First-principles data

* Zr substituting for Al at the Σ5 (210)[001] symmetric tilt grain boundary in CsCl-type NiAl, one Zr atom per 0.37 nm² of boundary, pulled along its normal at 0 K with the lateral lattice held, 88-site bicrystal 5.7 Å across at its narrowest with boundaries 14 Å apart, strain counted from the clean bicrystal's length: r²SCAN (remark: not fully relaxed) largest interstitial hole radius at 21% strain, measured to the nearest atom centre 3.1 Å, maximum transverse slip between neighbouring atoms at 21% strain 3.5 Å
* a-In-Ga-O (cation ratio In:Ga = 1:1), O atom (bonded to 3 In and 1 Ga; 3.83 Å from the defect) at two interstitial H from a split H2 (charge 0; as one H on metal and a hydroxyl; the metals nearest to either H are In at 1.8 Å, Ga at 2.3 Å, In at 2.7 Å, In at 2.7 Å and In at 2.8 Å): LAK on r²SCAN geometries (remark: such values missed their lab check; a learned potential made the glass) C_Q (e²qQ/h) of ¹⁷O -2.45 MHz
* amorphous Al2O3 with 7.2 OH per nm², etch step *Al + *OH + HI(g) → *Al-I + H2O(g) (HI turning OH into H2O), 1.11 nm² cell: RPBE//r²SCAN+rVV10 (remark: not checked against measurements; a better way to the gas may need less; one patch of a glass that a learned potential made; other bonds change too; the surface is metastable, as it has a lower form) desorption energy (E_des) of the gas-phase product 0.07 eV
* cubic BN, nearest-neighbor Be_B–Be_B pair, minimum-energy configuration at every charge state: HSE (remark: the pair may not be bound; not checked against measurements) formation enthalpy change ΔH_f of the defect (q = -2, E_F = E_VBM) at -1.5% hydrostatic volumetric strain 221 meV, formation enthalpy change ΔH_f of the defect (q = -2, E_F = E_VBM) at +1.5% hydrostatic volumetric strain -223 meV, change in defect formation energy at -2% biaxial strain in the (001) plane, most favorable orientation, charge state -2, Fermi level at the VBM 194 meV, change in defect formation energy at +2% biaxial strain in the (001) plane, most favorable orientation, charge state -2, Fermi level at the VBM -865 meV, formation energy at -1% strain under [110] uniaxial stress relative to the unstrained crystal, charge state -2, energetically most favourable orientation, Fermi level at the valence band maximum -8 meV, formation energy at +1% strain under [110] uniaxial stress relative to the unstrained crystal, charge state -2, energetically most favourable orientation, Fermi level at the valence band maximum -217 meV
* dissociation of adsorbed Si2Cl6 into adsorbed SiCl2SiCl3 and Cl on the F-covered, Si-terminated Mo3Si(110) surface (14.8 F nm⁻²), surface cell area 1.35 nm²: rev-vdW-DF2 (remark: this method missed its lab check on clean surfaces' barriers; the layer has a lower arrangement that the search missed; the surface itself rearranges; counts from the reactant's rearranged layer; the top may be too high, as its layer is in a higher form than the reactant's; may include a further rebuilding of the surface; a lower path may have been missed) E_a,app (from the gas-phase reactant) 2.03 eV
* dissociation of adsorbed C2 into 2 C adatoms on Ir(100): optB88-vdW//rev-vdW-DF2 (remark: the same calculation in rev-vdW-DF2 missed its lab check) forward activation barrier from the adsorbed reactant 1.14 eV
* (111) surface of TiN with a full NH overlayer where the next nitrogen layer would lie, Ti atom (in C9H21O3Ti; bonded to 3 O, and to N of the surface) of the adsorbed product of the step N-H* + Ti(OiPr)4 → N-Ti(OiPr)3* + iPrOH, surface coverage 1.08 nm⁻²: PBEsol ΔSCF on r²SCAN+rVV10 geometries (remark: its lab check passed, but had no case like this; an idealized termination; the product may have lower forms; less sure for a transition metal in a compound) ΔE_B(Ti 2p3/2) relative to the substrate line 1.18 eV
* 4H-SiC (P6_3mc), nearest-neighbor Cl_C–B_Si pair, 4H polytype, charge +1, spin 1/2, on the hexagonal site of C and the quasi-cubic site of Si, about C1 symmetry, nucleus: Si with 4 C at 1.87 to 1.90 Å, 3.14 Å from the atom with the most spin: HSE N↑ − N↓ in the atom's Voronoi cell 0.013 electrons, s-projected spin magnetization within the atom's PAW sphere 0.003 electrons, p contribution to the site's PAW-sphere spin magnetisation 0.003 electrons, d-projected spin magnetization within the atom's PAW sphere 0.002 electrons
* the aqueous equilibrium [Y(C6H5O7)(H2O)5] ⇌ [Y(C6H4O7)(H2O)5]⁻ + H⁺, ligand, in any protonation state: citrate: ωB97M-V/SMD//B3LYP-D4 with no outer waters and a literature proton hydration energy (remark: this method missed its lab check; the method's mean absolute error on like measurements is 4.1 log units) negative base-10 logarithm of the acid dissociation constant at 25 °C 11.9, standard reaction Gibbs energy at 25 °C 67.9 kJ/mol
* gas-phase dissociative ionization e⁻ + MnCp(CO)2(PH3) → MnCp(CO)(PH3)⁺ + CO + 2 e⁻: ωB97M-V//ωB97X-D3(BJ) (remark: not checked against measurements; far from the other functionals; a ground state's spin is unsure) thermochemical reaction threshold ΔE(0 K) 7.49 eV
* non-crystalline InGaZnO4 formed by cooling at 3 kelvin per picosecond, Ga atom (bonded to 4 O; 3.27 Å from the defect) at interstitial H (charge -1; as H on metal; nearest metals Zn at 1.6 Å, Ga at 1.7 Å, Zn at 3.0 Å, Ga at 3.2 Å and In at 3.3 Å): r²SCAN (remark: not checked against measurements; a learned potential made the glass; usually not the lowest form at this charge; without the cell's charged background, about 0.2 eV higher per unit of positive charge; with the core hole its sign may differ) Ga 1s XPS binding energy shift (initial-state approximation) referenced to the mean of all Ga sites in the defect-free film 0.06 eV, initial-state contribution to the Ga 1s binding energy shift, referenced to the same atom with no defect present 0.32 eV
* cubic La2O3 (Ia-3), interstitial Pt, with the pure elements as reservoirs: HSE (remark: a lower state may be missing; the guest may have taken a host atom's site; a hybrid suits this metal reservoir poorly; not checked against measurements) energy of formation for net charge -2 with the electron chemical potential at the VBM 10.23 eV
* RhAl (Pm-3m), point defect Ta_Rh: r²SCAN (remark: not checked against measurements) dissolution energy of Ta with elemental bulk Ta and Rh as reference states 3.54 eV
* tetragonal GeO2, point defect Mn_Ge, charge -1, spin 2, about D2h symmetry, nucleus: O with 3 Ge at 1.84 to 1.90 Å, 4.4 Å from the atom with the most spin, mean of 2 alike: HSE ¹⁷O A-tensor eigenvalue of smallest magnitude -2.58 MHz, principal component of A(¹⁷O) with the second-largest magnitude -2.61 MHz, largest-magnitude principal value of the ¹⁷O hyperfine tensor -3.29 MHz, core correction A_1c to the ¹⁷O Fermi-contact hyperfine coupling 0.05 MHz
* interstitial Cl atom in the vicinity of the a-Al2O3/a-InGa3Zn2O8 interface, 1.3 Å into the amorphous InGa3Zn2O8 from interface 2, bonded to 1 Ga + 1 In + 1 Zn at charge +1, bonded to 1 Ga + 1 Zn at charge -1, Fermi level at the VBM of amorphous InGa3Zn2O8, against Cl2 molecules: r²SCAN (remark: one site in one model; includes a wider rearrangement of the stack; the defect moves or rebonds away from this site; not checked against measurements) formation energy of the defect with charge q = 0 1.05 eV, formation energy of the defect with charge q = -1 1.39 eV
* MoSi2 (I4/mmm), cleavage through a sheet of Al on Mo sites in the (001) plane, C11b structure, 2.44 Al per nm² or 1 per 4 primitive cells of the plane, neutral cell, cut between atomic planes 1.33 Å apart, with Si outermost on both sides, with Al on the relaxed surface after cleaving: r²SCAN workfunction (of the face with Al) 4.56 eV
* Ga_Si near the SiO2/Al0.25Ga0.75N polar-face interfaces, Al0.25Ga0.75N(000-1)/a-SiO2, N face, interface 2, 5.8 Å into a-SiO2, site coordinated by 4 O: HSE (remark: one site in one model; a metastable level; includes a wider rearrangement of the stack; involves a charge at which the stack's own anions bond to each other; not converged with the cell's size; this method missed its lab check) +2/0 CTL relative to the Al0.25Ga0.75N VBM 0.75 eV
* a-Ga-Zn-O (cation ratio Ga:Zn = 1:2), Zn atom (bonded to 4 O; 2.71 Å from the defect) at an O vacancy holding one H (charge -1; as H on metal; the missing O was bonded to 2 Ga and 1 Zn; nearest metals Zn at 1.8 Å, Ga at 1.9 Å, Ga at 2.1 Å, Zn at 2.7 Å and Ga at 3.4 Å): HSE06 on r²SCAN geometries (remark: such values missed their lab check; a learned potential made the glass; metals trap two of the electrons, and in HSE06 such forms are almost never as stable as charge +1) ⁶⁷Zn quadrupole coupling constant (C_Q) -18.2 MHz
* a Si vacancy near the interface of SiO2 on Si0.75Ge0.25(110) strained to Si, 6.5 Å into the Si0.75Ge0.25 from interface 2, at a site bonded to 2 Ge + 2 Si: HSE (remark: one site in one model) total spin moment in charge state +1 1 μB, d_min(Si-Ge) across the vacancy, q = +1 2.93 Å, max. Hirshfeld spin per atom (Si, q = +1) 0.45 μB
* baddeleyite-type HfO2, nearest-neighbor Zr_Hf–Sn_Hf pair, charge -2, atom: Zr with 7 O at 1.98 to 2.28 Å, part of the defect: r²SCAN ΔSCF (remark: such values missed their lab check, which had only other elements) initial-state contribution to the Zr 3d core-level shift relative to substitutional Zr on the Hf site in charge state 0 -0.58 eV
* wurtzite AlN (P6_3mc), point defect Y_Al, N↑ − N↓ equivalent to 1 μB at q = +1 and 0 μB at q = 0: DD-r²SCAN + one-dimensional multiphonon theory with HSE06 coupling (remark: such values missed their lab check badly, and real capture can be far faster) direct NMP hole capture cross section, 300 K, charge state 0 1.4e-15 cm²
* the reaction Nb(Cp)* → Nb(cyclo[CCHCHCHCH])* + H* on Si-terminated NbSi2(10-12) precovered with 15.6 Si per nm², 1.53 nm² cell: r²SCAN+rVV10//rev-vdW-DF2 (remark: the same calculation in rev-vdW-DF2 missed its lab check on clean surfaces' barriers; the surface itself rearranges; the layer rearranges into a lower form than its reference; an adsorbed state may be short-lived; the layer has a lower arrangement that the search missed; the saddle has no imaginary mode on a rigid slab; counts from the reactant's rearranged layer; the layer is metastable; the barrier may be too low, as DFT didn't follow the whole path; the saddle is mainly another motion than the bond's breaking) forward activation barrier from the adsorbed reactant 1.72 eV
* Ta (Im-3m), argon atoms randomly occupying tantalum lattice sites, defect-to-lattice-site ratio 6.0:100: GGA-PBEsol (remark: many defects may have changed form on relaxing) electronic density of states at the Fermi energy, N(E_F) 1.1 states/(eV atom)
* gaseous SiF3(NH2), name: aminotrifluorosilane: G0W0@ωB97X-D3(BJ)//ωB97X-D3(BJ) IE of occupied level 1, numbered from the top with degenerate levels merged 11.6 eV, IE of occupied level 2, numbered from the top with degenerate levels merged 15.5 eV, IE of occupied level 3, numbered from the top with degenerate levels merged 15.8 eV, IE of occupied level 4, numbered from the top with degenerate levels merged 16.0 eV, IE of occupied level 5, numbered from the top with degenerate levels merged 16.8 eV, IE of occupied level 6, numbered from the top with degenerate levels merged 17.9 eV